First-principles data

MgNi$_2$O$_4$ in I4$_1$/amd, No. 141 was studied in r²SCAN+U, where its ⟨ω$_{ph}$⟩ equals 402 cm⁻¹, its T$_D$ derived from the average phonon frequency equals 770 K, its width of the largest phonon bandgap equals 0 cm⁻¹, its ZPE equals 74.7 meV per atom and its specific heat at constant volume at 298 K equals 0.617 J/g·K.
Sr$_6$Te$_3$SeS$_2$ in C2/m, No. 12 was studied in r²SCAN+rVV10, where its average phonon frequency of the Sr atoms equals 113 cm⁻¹, its average phonon frequency of the Te atoms equals 97 cm⁻¹, its average phonon frequency of the Se atoms equals 119 cm⁻¹ and its average phonon frequency of the S atoms equals 181 cm⁻¹.
Within HSE06 + spin-orbit coupling, holes in the valence band of AgCuInGaTe$_4$ in I-4, No. 82 is found to have a S (900 K, doping 1e+18 cm⁻³) of 580 μV/K, a S (900 K, doping 1e+19 cm⁻³) of 398 μV/K, a S (900 K, doping 1e+20 cm⁻³) of 213 μV/K and a S (900 K, doping 1e+21 cm⁻³) of 84 μV/K.
Bi2Mg4O9 in P-3c1 was studied in r²SCAN, where its ε$_∞$ equals 4.35, its ε$_0$ − ε$_∞$ equals 6.77, its refractive index equals 2.09, its birefringence δ equals 0.042, its below-bandgap Fresnel reflectance equals 0.124 and its α$_{el}$ equals 21.7 Å³ per formula unit.